DFT results

rutile germanium dioxide (P42/mnm, #136), mercury dopant on a germanium site, charge 0, spin 1, about D2h symmetry, nucleus: Ge with 6 O at 1.84 to 1.91 Å, 3.49 Å from the atom with the most spin, mean of 4 alike / HSE06 / e²qQ/h of ⁷³Ge 25.8 MHz / η 0.39 / site spin magnetisation (Voronoi-cell integration) 0.001 electrons / net s-electron spin within the atom's projector augmented-wave sphere -0.001 electrons / atomic d spin population ρ_d (PAW sphere) 0.002 electrons